First-principles data

At the r2SCAN meta-GGA level, In5P3As2(100) (space group No. 5) (18.8 Å film) shows a mean nearest-neighbor separation of 2.568 angstrom, a film thickness measured between the outermost atomic centers of 18.78 angstrom and a shortest nearest-neighbor distance of 2.396 angstrom. According to DFT (PBEsol), a thin film exposing the (10-10) face of Ga3Co2RhZr3 (about 12 Å thick (on the ordered crystal's own axes), with Ni for the outermost Co) has a mean nearest-neighbor separation of 2.542 angstrom, an out-of-plane distance between the outermost atoms of 10.43 angstrom and a distance from a substituted site to the nearest host atom in the film of 2.462 angstrom. At the r2SCAN meta-GGA level, NiPd2Sc3(10-10) (space group No. 164) (3.9 Å film) shows a mean nearest-neighbor separation of 2.524 angstrom, a film thickness measured between the outermost atomic centers of 3.033 angstrom and a shortest nearest-neighbor distance of 2.424 angstrom. At the HSE06+D3 level, a sheet of WMoS2Te2 (space group P2/m) (3 layers) shows a mean nearest-neighbor separation of 2.495 angstrom, an out-of-plane distance between the outermost atoms of 16.75 angstrom and an average interlayer spacing of 6.697 angstrom.